DFT-r2SCAN run on Co₃Ge₇ (Im3̄m, no. 229) finished: resistivity at 300 K = 50.0 μΩ cm
DFT-r2SCAN run on Ta4Nb (I4/m) finished: resistivity at 300 K = 20.0 μΩ cm
DFT-r2SCAN run on SrSi₆ (Cmcm, no. 63) finished: resistivity at 300 K = 22.0 μΩ cm
DFT-r2SCAN run on YNiGa (Pnma, no. 62) finished: resistivity at 300 K = 49.0 μΩ cm
DFT-r2SCAN run on TiNiIrZn (I4̄m2, no. 119) finished: resistivity at 300 K = 12.0 μΩ cm
DFT-r2SCAN run on NbRh₃Ga₂ (P4/mmm, no. 123) finished: resistivity at 300 K = 11.0 μΩ cm
DFT-r2SCAN run on CaRu₂As₂ (I4/mmm, no. 139) finished: resistivity at 300 K = 22.0 μΩ cm
PBEsol with spin–orbit coupling run on Ta₂Te (P4/nmm, no. 129) finished: resistivity at 300 K = 120.0 μΩ cm
PBEsol with spin–orbit coupling run on LaIrGe (I4₁md, no. 109) finished: resistivity at 300 K = 110.0 μΩ cm
DFT-PBEsol run on Co2VSi (Fm-3m) finished: resistivity at 300 K = 65.0 μΩ cm
DFT-r2SCAN run on Ta₅Se₂ (I4/mmm, no. 139) finished: resistivity at 300 K = 60.0 μΩ cm
DFT-PBEsol run on Fe₆GaGe (P4/mmm, no. 123) finished: resistivity at 300 K = 18.0 μΩ cm